Calculated properties

Formula; Space group; Theory; Remark; Energy of mixing ΔE_mix (reference states: RuAl and RuSi, both in space group Pm-3m) [meV per atom]
AlRu4Si3; Im-3m; r2SCAN; doubtful: it includes the strain energy of another functional's geometry; -56.11